Calculated properties

[r2SCAN meta-GGA] W in Pm-3n, cubic, Cr diffusing interstitially (remark: this method missed its lab check): energy of the highest saddle above the substitutional guest = 6.32 eV